Computed values

Al2 B3 N5 (R3m, no. 160), Pb replacing Al (site 2 of 2), 1 in 8
functional: DFT-r2SCAN
total spin magnetic moment of the cell: 1.002 μB
maximum site-projected spin moment: 0.283 μB

ordered Ge$_{0.5}$Si$_{0.5}$O$_2$ (Cmmm, no. 65), neutral Ge vacancy defect, 24-atom cell
functional: DFT-PBE
remark: doubtful
total spin magnetic moment of the cell: 0.368 μB
maximum site-projected spin moment: 0.043 μB

B2 CoAl (Pm-3m, no. 221), neutral antisite Al on the Co sublattice, 32-atom cell
functional: DFT-PBE
remark: doubtful
total spin magnetic moment of the cell: 0.891 μB

ordered CsCl$_{0.5}$Br$_{0.5}$ (P4/mmm, no. 123), neutral Cs vacancy defect, 32-atom cell
functional: DFT (LDA)
remark: doubtful: the moment doesn't fit the electron count, so bands are partly filled on this k-mesh
total spin magnetic moment of the cell: 0.518 μB
maximum site-projected spin moment: 0.041 μB

beta-Li$_3$Sb, neutral Li vacancy defect (next to 8 Li), 32-atom cell
functional: DFT (LDA)
remark: doubtful
total spin magnetic moment of the cell: 0.002 μB
maximum site-projected spin moment: 0.000 μB

Sn3GeO8 (Immm), N substituting for O (site 3 of 3), 1 in 16
functional: DFT-PBE
remark: doubtful
total spin magnetic moment of the cell: 1 μB

beta-Zr$_2$N$_2$S, Sb replacing S, 1 in 8
functional: DFT (LDA)
remark: doubtful
total spin magnetic moment of the cell: 0.206 μB
maximum site-projected spin moment: 0.050 μB

CdNiS2 (P3m1), Ga substituting for Cd, 25% Ga
functional: DFT-PBE
total spin magnetic moment of the cell: 4.591 μB
maximum site-projected spin moment: 0.844 μB